{"compound": "IGZO", "space_group": "P2/m", "system": "O-site S, Ga and Zn ordered in rows, charge +3, spin 1/2, on the O site with 3 In and 1 Zn at a mean 2.12 Å, about C1 symmetry, nucleus: In with 6 O at 2.14 to 2.23 Å, 4.22 Å from the atom with the most spin", "method": "r²SCAN on HSE06 geometries", "remark": "this charge is never the stable one", "quadrupole coupling eQVzz/h of ¹¹⁵In [MHz]": 173, "net spin on the atom (in its Voronoi cell) [electrons]": 0.008}
{"compound": "c-indium(III) oxide", "system": "O self-interstitial, charge +1, spin 1/2, about C1 symmetry, nucleus: In with 6 O at 2.12 to 2.24 Å, 4.62 Å from the atom with the most spin", "method": "PBEsol on HSE06 geometries", "quadrupole coupling eQVzz/h of ¹¹⁵In [MHz]": 140, "net spin on the atom (in its Voronoi cell) [electrons]": 0.000}